Relaxed structures from a DFT study of C on As's site next to a vacancy of As in GaAs (F-43m)

They can include metastable forms, forms that only their symmetry keeps from distorting, and reference structures, such as a clean host or a free molecule. Many lattices were held, and may come from another functional. Learned potentials proposed many of the starting structures, and made any amorphous part.

A supercell with the defect (30 As, 1 C and 32 Ga atoms, charge +2), relaxed in r2SCAN:
63
Lattice="0 0 -11.3358 11.3362 0 0 0 -11.3362 0" pbc="T T T"
Ga 2.836 -8.462 -11.334
Ga 8.451 -8.45 -11.318
Ga 3.347 -3.347 -11.312
Ga 8.464 -2.835 -11.335
Ga 11.017 -11.016 -11.044
As 4.284 -7.048 -9.972
As 1.48 -4.255 -9.982
As 7.048 -4.284 -9.972
As 4.254 -1.48 -9.983
As 1.466 -9.908 -9.891
As 7.08 -9.929 -9.918
As 9.929 -7.079 -9.918
As 9.91 -1.467 -9.891
Ga 8.481 -11.333 -8.479
Ga 5.668 -8.488 -8.519
Ga 11.333 -8.48 -8.478
Ga 2.873 -5.685 -8.511
Ga 8.487 -5.667 -8.519
Ga 5.685 -2.873 -8.512
Ga 0.065 -2.848 -8.503
Ga 2.847 -0.065 -8.504
As 4.256 -9.939 -7.088
As 9.926 -9.926 -7.086
As 1.441 -7.074 -7.086
As 7.094 -7.094 -7.091
As 4.269 -4.269 -7.074
As 9.938 -4.256 -7.087
As 1.444 -1.444 -7.071
As 7.075 -1.442 -7.087
Ga 2.867 -8.461 -5.659
Ga 8.508 -8.508 -5.679
Ga 0.032 -5.675 -5.654
Ga 5.69 -5.69 -5.655
Ga 8.462 -2.867 -5.658
Ga 2.849 -2.849 -5.66
Ga 0.016 -0.016 -5.707
Ga 5.676 -0.033 -5.655
As 1.387 -9.901 -4.269
As 7.087 -9.929 -4.263
As 9.929 -7.088 -4.262
As 9.901 -1.387 -4.268
As 4.251 -7.028 -4.193
As 1.544 -4.309 -4.176
As 7.028 -4.251 -4.193
As 4.31 -1.544 -4.176
Ga 3.142 -11.07 -3.124
Ga 11.071 -3.141 -3.123
Ga 5.692 -8.481 -2.862
Ga 8.481 -5.692 -2.862
Ga 0.044 -8.43 -2.826
Ga 8.431 -0.043 -2.825
Ga 3.106 -5.495 -2.566
Ga 5.495 -3.106 -2.565
As 9.869 -9.868 -1.472
As 4.293 -9.906 -1.37
As 1.499 -7.034 -1.432
As 7.045 -7.045 -1.424
C 4.317 -4.317 -1.404
As 9.907 -4.293 -1.371
As 7.034 -1.499 -1.432
Ga 5.521 -5.521 -0.205
Ga 0.049 -5.711 0
Ga 5.711 -0.049 0

A supercell with the defect (30 As, 1 C and 32 Ga atoms, charge +2), relaxed in HSE06:
63
Lattice="0 0 -11.3358 11.3362 0 0 0 -11.3362 0" pbc="T T T"
Ga 2.835 -8.458 -11.335
Ga 8.451 -8.451 -11.32
Ga 0.049 -5.711 -11.334
Ga 3.353 -3.353 -11.307
Ga 8.459 -2.835 -11.335
Ga 5.711 -0.049 -11.334
Ga 11.008 -11.008 -11.038
As 4.288 -7.047 -9.973
As 1.481 -4.254 -9.983
As 7.046 -4.288 -9.973
As 4.254 -1.481 -9.983
As 1.466 -9.906 -9.89
As 7.082 -9.93 -9.918
As 9.929 -7.082 -9.918
As 9.906 -1.467 -9.89
Ga 8.482 -11.334 -8.476
Ga 5.669 -8.49 -8.518
Ga 11.334 -8.48 -8.475
Ga 2.876 -5.684 -8.512
Ga 8.489 -5.669 -8.518
Ga 5.684 -2.875 -8.512
Ga 0.064 -2.847 -8.504
Ga 2.847 -0.064 -8.504
As 4.255 -9.938 -7.088
As 9.924 -9.924 -7.084
As 1.443 -7.073 -7.089
As 7.094 -7.094 -7.09
As 4.267 -4.267 -7.073
As 9.938 -4.256 -7.087
As 1.442 -1.442 -7.074
As 7.075 -1.444 -7.089
Ga 2.868 -8.458 -5.66
Ga 8.506 -8.506 -5.675
Ga 0.037 -5.675 -5.656
Ga 5.689 -5.689 -5.654
Ga 8.459 -2.868 -5.659
Ga 2.846 -2.846 -5.661
Ga 0.015 -0.015 -5.706
Ga 5.676 -0.037 -5.657
As 1.388 -9.898 -4.272
As 7.086 -9.931 -4.263
As 9.93 -7.086 -4.263
As 9.899 -1.388 -4.271
As 4.25 -7.026 -4.191
As 1.547 -4.312 -4.177
As 7.026 -4.25 -4.191
As 4.313 -1.547 -4.177
Ga 3.152 -11.063 -3.132
Ga 11.064 -3.152 -3.131
Ga 5.692 -8.481 -2.861
Ga 8.481 -5.692 -2.861
Ga 0.046 -8.429 -2.827
Ga 8.43 -0.046 -2.826
Ga 3.112 -5.491 -2.559
Ga 5.492 -3.112 -2.558
As 9.866 -9.866 -1.476
As 4.293 -9.904 -1.368
As 1.499 -7.03 -1.434
As 7.046 -7.046 -1.425
C 4.317 -4.317 -1.399
As 9.904 -4.293 -1.368
As 7.03 -1.499 -1.434
Ga 5.523 -5.523 -0.21

A supercell with the defect (30 As, 1 C and 32 Ga atoms, charge +2), relaxed in PBEsol:
63
Lattice="0 0 -11.3358 11.3362 0 0 0 -11.3362 0" pbc="T T T"
Ga 2.834 -8.458 -11.334
Ga 8.451 -8.45 -11.319
Ga 3.358 -3.358 -11.301
Ga 8.458 -2.834 -11.334
Ga 11.003 -11.002 -11.04
As 4.289 -7.045 -9.975
As 1.483 -4.26 -9.978
As 7.044 -4.289 -9.975
As 4.259 -1.482 -9.979
As 1.467 -9.905 -9.888
As 7.081 -9.929 -9.918
As 9.929 -7.079 -9.918
As 9.906 -1.468 -9.888
Ga 8.483 -11.334 -8.479
Ga 5.667 -8.491 -8.519
Ga 11.333 -8.481 -8.478
Ga 2.878 -5.686 -8.509
Ga 8.49 -5.666 -8.519
Ga 5.685 -2.877 -8.51
Ga 0.068 -2.847 -8.504
Ga 2.846 -0.066 -8.504
As 4.254 -9.938 -7.088
As 9.92 -9.921 -7.086
As 1.442 -7.074 -7.088
As 7.092 -7.092 -7.095
As 4.268 -4.268 -7.071
As 9.938 -4.254 -7.087
As 1.444 -1.444 -7.07
As 7.075 -1.444 -7.09
Ga 2.867 -8.46 -5.656
Ga 8.502 -8.504 -5.678
Ga 0.036 -5.673 -5.655
Ga 5.691 -5.69 -5.655
Ga 8.461 -2.866 -5.656
Ga 2.848 -2.848 -5.657
Ga 0.013 -0.013 -5.711
Ga 5.673 -0.038 -5.656
As 1.385 -9.897 -4.274
As 7.082 -9.927 -4.267
As 9.925 -7.083 -4.267
As 9.898 -1.385 -4.273
As 4.25 -7.024 -4.191
As 1.551 -4.321 -4.174
As 7.024 -4.25 -4.191
As 4.321 -1.552 -4.175
Ga 3.154 -11.063 -3.133
Ga 11.064 -3.153 -3.132
Ga 5.689 -8.483 -2.861
Ga 8.483 -5.689 -2.861
Ga 0.043 -8.426 -2.831
Ga 8.426 -0.043 -2.83
Ga 3.118 -5.492 -2.556
Ga 5.492 -3.117 -2.555
As 9.859 -9.859 -1.481
As 4.296 -9.903 -1.365
As 1.502 -7.029 -1.439
As 7.044 -7.044 -1.426
C 4.318 -4.319 -1.399
As 9.903 -4.296 -1.365
As 7.029 -1.502 -1.438
Ga 5.52 -5.52 -0.21
Ga 0.053 -5.713 0.001
Ga 5.715 -0.051 0.001

A supercell with the defect (30 As, 1 C and 32 Ga atoms, charge +2), relaxed in RPBE:
63
Lattice="0 0 -11.3358 11.3362 0 0 0 -11.3362 0" pbc="T T T"
Ga 2.832 -8.456 -11.331
Ga 8.458 -8.457 -11.323
Ga 3.327 -3.327 -11.331
Ga 8.456 -2.833 -11.331
Ga 11.042 -11.041 -11.081
As 4.291 -7.043 -9.975
As 7.042 -4.291 -9.975
As 1.472 -4.244 -9.992
As 4.242 -1.471 -9.993
As 1.473 -9.918 -9.897
As 7.086 -9.932 -9.918
As 9.932 -7.085 -9.917
As 9.919 -1.474 -9.897
Ga 0.002 -8.49 -8.483
Ga 5.665 -8.493 -8.52
Ga 2.874 -5.676 -8.519
Ga 8.492 -5.664 -8.519
Ga 5.676 -2.872 -8.519
Ga 0.068 -2.848 -8.501
Ga 2.848 -0.066 -8.501
Ga 8.491 -0.002 -8.484
As 4.253 -9.94 -7.085
As 9.921 -9.921 -7.086
As 1.444 -7.075 -7.09
As 7.092 -7.092 -7.096
As 4.266 -4.266 -7.072
As 9.94 -4.252 -7.085
As 1.445 -1.444 -7.067
As 7.076 -1.445 -7.09
Ga 8.501 -8.502 -5.678
Ga 0.042 -5.665 -5.651
Ga 5.691 -5.69 -5.656
Ga 2.848 -2.848 -5.654
Ga 0.012 -0.011 -5.71
Ga 5.665 -0.042 -5.651
Ga 2.865 -8.467 -5.65
Ga 8.468 -2.864 -5.649
As 1.379 -9.908 -4.262
As 7.078 -9.928 -4.268
As 9.926 -7.078 -4.269
As 9.91 -1.38 -4.26
As 4.245 -7.025 -4.191
As 1.556 -4.314 -4.163
As 7.025 -4.244 -4.19
As 4.313 -1.556 -4.163
Ga 3.115 -11.1 -3.091
Ga 11.101 -3.115 -3.09
Ga 5.681 -8.489 -2.859
Ga 8.489 -5.681 -2.859
Ga 0.041 -8.424 -2.833
Ga 8.425 -0.041 -2.832
Ga 3.114 -5.492 -2.56
Ga 5.492 -3.114 -2.559
As 9.871 -9.87 -1.49
As 4.285 -9.911 -1.356
As 1.501 -7.03 -1.443
As 7.045 -7.045 -1.425
C 4.312 -4.312 -1.404
As 9.911 -4.285 -1.356
As 7.03 -1.502 -1.442
Ga 5.516 -5.517 -0.21
Ga 0.05 -5.717 0.001
Ga 5.717 -0.049 0.001
